Computed values

Calculations on an O atom (bonded to 2 In and 2 Zn at 1.95 to 2.24 Å) in non-crystalline InGaZnO$_4$ formed by cooling at 270 kelvin per picosecond (sample 5, generated by quenching, no defect introduced) with r2SCAN with semicore states (remark: such values missed their lab check; a learned potential made the glass) yield a ¹⁷O quadrupole coupling constant (C_Q) of -2.68 MHz.